First-principles data

TASK predicts that In_i near the a-HfO2/a-In3GaZn2O8 interface (1.0 Å into the amorphous HfO2 from interface 1, bonded to 4 O at charge +3, bonded to 1 In + 3 O at charge +1) (remark: one site in one model; shallow levels aren't counted; includes a wider rearrangement of the stack) has a stable defect charge at E_F − E_V = 0, with E_V that of a-In3GaZn2O8 of 3 e and a thermodynamically stable charge state for E_F at the a-In3GaZn2O8 CBM of 1 e.
RPBE at r2SCAN's lattice predicts that B on Al's site next to Mg on Al's site in wurtzite AlN (P63mc) (charge 0, Cs symmetry) has a length of the shortest B–N bond at the defect center of 1.475 Å.
r2SCAN+rVV10 predicts that a single Zn adatom at a close-packed step of Al(100) (remark: this method missed its lab check on metal adatoms) has an adsorption energy at the step foot, relative to the free atom (negative = bound) of -1.555 eV.
HSE06 ΔSCF on r2SCAN+rVV10 geometries predicts that a Hf atom (bonded to 4 O, and to 2 O of the surface) of intact adsorbed Hf(OiPr)4 on hydroxyl-covered monoclinic HfO2(-111) with OH densities of 2.3 nm⁻² (terminal) and 2.3 nm⁻² (bridging) (coverage 0.57 per nm²) (remark: its lab check passed, but had no case like this; less sure for a transition metal in a compound) has a hafnium 4f7/2 core-electron binding energy shift (ΔCEBE) from the same level in the substrate of -0.21 eV.
HSE06 ΔSCF on r2SCAN geometries predicts that a Ga atom (with a share of the trapped electrons; neighbours O at 1.87, 1.91 and 2.01 Å; nearest metal Ga at 2.43 Å; 1.79 Å from the defect) at an O vacancy (charge 0; the missing O was bonded to 2 Ga and 2 Zn; nearest metals Ga at 1.6 Å, Ga at 1.8 Å, Zn at 2.5 Å, Zn at 2.6 Å and Zn at 2.8 Å) in amorphous GaZnO_x (Ga/Zn = 2/1) (remark: not checked against measurements; a learned potential made the glass) has a Ga 2p chemical shift in binding energy, referenced to the average of all Ga sites in the defect-free film of -0.19 eV.
RPBE on r2SCAN geometries gives migration of the Mg interstitial in TiTaN2 (#141) (an ordered alloy) (remark: not checked against measurements; a lower, disordered structure isn't counted) a migration energy along [010] of 1.35 eV, a 3D migration barrier of 1.51 eV, a dissolution energy of Mg at the rate-limiting saddle point (reference: bulk magnesium) of 8.84 eV, an energy of the true interstitial relative to the lowest-energy configuration, in which it occupies a host site of 0.88 eV and an interstitial migration energy E_m along a path that never takes a substitutional site of 0.63 eV.
DD-PBE0 on HSE06 geometries gives the (Fe_Ga + O_N) complex in gallium(III) nitride (GaN) (charge +1, spin 5/2, about Cs symmetry, nucleus: Ga with 4 N at 1.94 to 1.96 Å, 3.18 Å from the atom with the most spin, mean of 2 alike) (remark: the isotropic part lacks core polarization) a gallium-69 contact hyperfine constant of 7.10 MHz and a ⁶⁹Ga anisotropic hyperfine parameter b (A∥ = a + 2b) of 1.25 MHz.
r2SCAN+rVV10//rev-vdW-DF2 gives the reaction N2H4* → NH2NH* + H* on Ir(111) precovered with 2.5 Me-amd per nm² (1.61 nm² cell, Me-amd: N,N'-dimethylacetamidinate) (remark: the same calculation in rev-vdW-DF2 missed its lab check on clean surfaces' barriers) a transition-state energy relative to the adsorbed reactant of 0.71 eV and an activation energy of the reverse reaction from the separately adsorbed products of 1.04 eV.
PBE0-D3(BJ)//ωB97X-D3(BJ) predicts that the gas-phase dissociative ionization e⁻ + FeCpMe(CO)2 → FeCpMe(CO) + CO⁺ + 2 e⁻ (remark: not checked against measurements) has an E_th (thermochemical, 0 K) of 15.27 eV.
hybrid DFT (HSE06) gives an O interstitial near the Al2O3/GaN(0001) interface (0.2 Å into the amorphous Al2O3 from interface 2, the N face, (000-1), of GaN against Al2O3, bonded to 3 Al at charge 0, bonded to 4 Al at charge -2) (remark: one site in one model; the defect moves or rebonds away from this site; its depth differs with its charge; this method missed its lab check) a thermodynamic charge-state transition energy (0/-2) from the valence band top of GaN of 2.03 eV, a CTL (0/-2) depth below the GaN CBM of 1.18 eV, an E_t − E_v (0/-2), a-Al2O3 of 3.28 eV and an energy from the 0/-2 transition level up to the amorphous Al2O3 CBM of 2.16 eV.
RPBE predicts that B diffusion along the Σ11 (332)[1-10] symmetric tilt grain boundary in bcc W (remark: the same calculation in r2SCAN missed its lab check) has a sum of migration energy along [1-10] and any defect formation energy of 2.32 eV, a sum of migration energy along [11-3] and any defect formation energy of 1.00 eV, an activation energy in the easiest direction minus the bulk value of -0.57 eV and an activation energy of the triple product sδD_gb minus that of bulk diffusion (easiest direction) of -3.31 eV.
DFT (r2SCAN) predicts that an O vacancy near the interface of amorphous HfO2 on amorphous SiO2 (5.5 Å into the amorphous HfO2 from interface 1) (remark: one site in one model; a lower structure may be missing; the same calculation in HSE06 missed its lab check) has an E_t − E_v (+2/+1), a-HfO2 of 2.92 eV.
r2SCAN+rVV10 on rescaled rev-vdW-DF2 geometries gives H diffusion away from the bulk at the Al-terminated NiAl(100) surface (the most weakly bound atom of an adsorbed layer of 10.6 H atoms/nm² (7 per cell), with the others left on the surface, from its most stable site 2.15 to 4.3 Å deep to that up to 2.15 Å deep) (remark: not checked against measurements) a zero-point-exclusive overall barrier height of 0.58 eV.
r2SCAN+rVV10 gives a polar Pca2_1 Hf0.5Zr0.5O2(001) slab between the Ti faces of two TiN(111) electrodes shorted together (8 cation planes thick, ordered alloy, rock-salt TiN strained to fit the film, abrupt single-domain model, polarization counted from cubic fluorite, with Nb in place of all the outermost cations and 1/2 O added for each outermost cation at its top interface, polarized toward the top interface, at the interface that the polarization points away from) (remark: not checked against measurements) a distance between the film's outermost cation plane and the first electrode plane of 2.79 Å, a corrugation of the electrode plane nearest the film of 0.17 Å, an electrode Bader charge (half nearest the interface) of 6.11 e/nm², an average net charge on the film's outermost oxygen atoms from Bader analysis of -1.40 e and a max. height of film O above the film's terminating cation layer of 1.69 Å.
ωB97X-D3(BJ) predicts that gaseous WF5(NiPr2)⁻ (doublet, anion of: (diisopropylamido)pentafluorotungsten) has a q_Hirshfeld(W) of 0.68 e, a minimum Hirshfeld atomic charge q(F) of -0.34 e, a most positive Hirshfeld charge on a single F atom of -0.25 e, a Hirshfeld charge of the NiPr₂ ligand of -0.30 e, a Hirshfeld N_α − N_β for the W atom of 0.79 and a minimum stockholder (Hirshfeld) spin population at an individual F atom of 0.02.
DD-PBE0 on HSE06 geometries predicts that the (Be_C + S_C) complex in cubic diamond (carbon) (charge -1, spin 1/2, about Cs symmetry, nucleus: C with 3 C at 1.50 to 1.54 Å and 1 S at 1.78 Å, 1.78 Å from the atom with the most spin) has an A_iso(¹³C) of 157 MHz, a ¹³C anisotropic hyperfine parameter b (A∥ = a + 2b) of 9.02 MHz and a net unpaired spin inside the atomic Voronoi polyhedron of 0.090 electrons.
r2SCAN+rVV10 on rescaled r2SCAN geometries gives the P_i defect in platinum dialuminide (PtAl2) (#225) (P takes a site of Pt and pushes that atom out, under 1 bar of P2, if no compound forms) (remark: not checked against measurements; the lowest interstitial has a host atom off its site, which may take a high barrier to reach; in the undisturbed crystal it would dissolve less, bind to vacancies much more strongly and perhaps move faster; beyond the dilute limit, so only a formal value) a log₁₀ c_eq (dissolved P atoms per host atom, T = 100 °C) of 11.4, a log₁₀ c_eq (dissolved P atoms per host atom, T = 400 °C) of 4.5 and a log₁₀ c_eq (dissolved P atoms per host atom, T = 800 °C) of 1.4.
LAK on r2SCAN geometries gives an O atom (bonded to 2 In and 1 Ga; 3.70 Å from the defect) at an O vacancy holding one H (charge -1; as H on metal; the missing O was bonded to 4 In; nearest metals In at 2.1 Å, In at 2.2 Å, In at 2.3 Å, In at 2.4 Å and Ga at 2.7 Å) in amorphous In-Ga oxide (In:Ga = 2:1) (remark: such values missed their lab check; a learned potential made the glass; it may ionize in a larger cell; metals trap two of the electrons, and in HSE06 such forms are almost never as stable as charge +1) a nuclear quadrupole coupling constant C_Q of ¹⁷O of 4.71 MHz.
HSE06 ΔSCF on r2SCAN+rVV10 geometries gives a Ta atom (in C12H29N3Ta; bonded to 3 N, and to O of the surface) of reacted Ta(NtBu)(NEt2)3 (split into C12H29N3Ta (on O and Zr) and C4H10N (on Zr)) on bare monoclinic ZrO2(-111) (coverage 0.56 per nm²) (remark: not checked against measurements; other products may be lower; less sure for a transition metal in a compound) a core-level Ta 4f7/2 binding-energy shift (relative to Ta bonded to 4 N in gaseous Ta(NtBu)(NEt2)3) of 1.23 eV.
RPBE predicts that HBr adsorbed on the bare (10-10) facet of Ru (coverage 1.09 per nm², intact) (remark: the same calculation in r2SCAN+rVV10 missed its lab check; at best metastable, as a reacted form is lower in r2SCAN+rVV10) has an adsorbate binding energy E_b (more negative = stronger binding) of -0.15 eV.
DLPNO-CCSD(T)/CBS//B3LYP-D4 plus ωB97M-V/SMD solvation gives the solution-phase oxidation by HO2⁻ of the Si–Si linkage in Si(SiH3)F2–SiH3 (a cluster mimicking silicon, with water as solvent) (1 further explicit water, etchant at 1 mol/L, multistep oxidation) (remark: this method missed its lab check; with so few waters the separated reactants lie too high, so the etchant seems too reactive) a Gibbs energy of the fourth transition state relative to the separated reactants (2 Si-O bonds form, Si-Si breaks, O-O breaks and H transfer, 25 °C) of -39.5 kJ/mol and a G(product complex) − G(separated reactants) at 25 °C of -617.1 kJ/mol.
r2SCAN+rVV10 predicts that the reaction Et* → CH2=CH2* + H* (ligand's decomposition on a metal; following C2H6 → Et* + H) on clean rhodium (111) surface (0.99 nm² cell) (remark: r2SCAN+rVV10's magnetism here may be an artefact) has a zero-point correction to the activation barrier of -0.14 eV and a change in zero-point energy on reaction of -0.12 eV.
DFT (r2SCAN) gives Ti diffusion via vacancies in dipalladium silicide (Pd2Si) (#189) (on Pd's site, paired with a vacancy of Pd) a Bader charge of Ti in the lowest-energy configuration of 1.47 e, a magnetic moment of Ti in the lowest-energy state of 0.6 Bohr magnetons, a ground-state relaxation volume of -3.9 Å³, a minimum Ti-Si distance in the ground state of 2.74 Å and a minimum Ti-Pd distance in the ground state of 2.77 Å.
ωB97M-V/SMD//B3LYP-D4 gives the third transition state in the aqueous cleavage of the Si-Ge bond of Si(OH)-Ge at a corner of a ten-atom cage cut from silicon and capped with H, as on a (111) face, with Si elsewhere (a cluster model of SiGe) by HF2⁻ (3 further explicit waters, etchant at 1 mol/L, associative path; at this point: H transfer) an intrinsic atomic orbital partial charge on the central silicon atom of 1.13 e and a q_IAO(leaving Ge) of -0.14 e.